{"compound": "clean (110) surface of molybdenum in comparison with amorphous SiO2 bearing 4.1 OH per square nanometer", "system": "initial uptake of MoOF4 after the inhibitor bis(dimethylamino)dimethylsilane (100 Pa; a full layer wherever it stays), precursor at 10 Pa", "method": "transition-state theory on r2SCAN+rVV10 (no better than guessing on published processes)", "remark": "this method missed its lab check on sticking probabilities; first steps on ideal surfaces, not a film's selectivity; one patch of a glass that a learned potential made; the slab has a lower form; this approach missed its lab check on selectivity; uptake on Mo(110) is rough", "log10 of the relative uptake rate on Mo(110) versus SiO2 at 250 °C": 5.8}